Simulation summary

We ran r2SCAN meta-GGA on orthorhombic IrRuY (space group Imma) and found that its stiffness coefficient c<sub>44</sub> is 65.3 GPa, its stiffness coefficient c<sub>55</sub> is 67.5 GPa and its stiffness coefficient c<sub>66</sub> is 46.7 GPa.
When Bi2AlSe2BrCl4 (space group P-1) is calculated with r2SCAN+rVV10, the stiffness coefficient c<sub>11</sub> is 37.2 GPa, the stiffness coefficient c<sub>12</sub> is 16.5 GPa, the stiffness coefficient c<sub>13</sub> is 9.4 GPa, the stiffness coefficient c<sub>22</sub> is 51.2 GPa, the stiffness coefficient c<sub>23</sub> is 11.7 GPa and the stiffness coefficient c<sub>33</sub> is 56.3 GPa.